1. SiC (P63mc), 4H polytype, in shear on (0001) along [2-1-10], other stresses relaxed: r2SCAN length of the most stretched Si–C bond at 0% shear strain 1.885 Å, length of the most stretched Si–C bond at 1.4% shear strain 1.890 Å, length of the most stretched Si–C bond at 3.5% shear strain 1.897 Å, length of the most stretched Si–C bond at 7% shear strain 1.909 Å, length of the most stretched Si–C bond at 10.5% shear strain 1.922 Å, length of the most stretched Si–C bond at 14% shear strain 1.935 Å